DFT results

r2SCAN+rVV10 run on Al(110) [Fm-3m] on a Mg3BN3(10-10) [P6_3/mmc] substrate finished: shortest distance across = 1.84 Å, interface dipole = 1.44 eV
r2SCAN+rVV10 run on Pb(110) [Fm-3m] on a GeO2(110) [P4_2/mnm] substrate finished: shortest distance across = 2.34 Å, interface dipole = -2.19 eV
r2SCAN+rVV10 run on Ti(0001) [P6_3/mmc] on a BaMg2P2(10-11) [P-3m1] substrate, lattice match 3 finished: shortest distance across = 2.54 Å, interface dipole = 2.38 eV
r2SCAN+rVV10 run on Cs(110) [Im-3m] on an AlN(11-20) [P6_3mc] substrate finished: shortest distance across = 3.08 Å, interface dipole = -0.701 eV
r2SCAN+rVV10 run on SnS2(0001) [P-3m1] on a 6H SiC(10-10) substrate, lattice match 3 finished: shortest distance across = 1.79 Å, interface dipole = 0.528 eV
r2SCAN+rVV10 run on Ir2P(111) [Fm-3m] on an AlN(10-10) [P6_3mc] substrate, lattice match 2 finished: shortest distance across = 2.15 Å, interface dipole = 0.525 eV
r2SCAN+rVV10 run on Ag(100) [Fm-3m] on a KZnF3(100) [Pm-3m] substrate finished: shortest distance across = 2.55 Å, interface dipole = -0.202 eV
r2SCAN+rVV10 run on TiSi2(010) [Cmcm] on a Na2Te(111) [Fm-3m] substrate finished: shortest distance across = 3.00 Å, interface dipole = 1.62 eV
r2SCAN+rVV10 run on P63/mmc MnAs(10-10) on Fm-3m NaCl(100) finished: shortest distance across = 3.12 Å, interface dipole = 0.316 eV
r2SCAN+rVV10 run on Fm-3m Pt(110) on Fm-3m Li3Sb(110), fit 3 finished: shortest distance across = 2.45 Å, interface dipole = 1.29 eV
r2SCAN+rVV10 run on TiN(100) [Fm-3m] on a NdOCl(001) [P4/nmm] substrate finished: shortest distance across = 3.07 Å, interface dipole = -0.0200 eV
r2SCAN+rVV10 run on CaAg(010) [Cmcm] on a CaMgC2O6(10-14) [R-3] substrate finished: shortest distance across = 2.34 Å, interface dipole = 0.472 eV